{"compound": "ZrZn3", "space_group": "P6_3/mmc", "system": "neutral vacant Zn site, 24-atom supercell", "method": "HSE06", "density of electronic states g(E) within roughly 0.4 eV on either side of the Fermi level [states/eV per atom]": 0.353}
{"compound": "Ta2WMn", "space_group": "Fm-3m", "method": "PBEsol", "density of electronic states g(E) within roughly 0.4 eV on either side of the Fermi level [states/eV per atom]": 0.633, "Hill-averaged shear modulus G_H [GPa]": 106.7, "Young's modulus (Voigt–Reuss–Hill average) [GPa]": 280.9, "elastic tensor component C11 [GPa]": 436.8, "elastic tensor component C12 [GPa]": 163.2, "elastic tensor component C44 [GPa]": 90.29}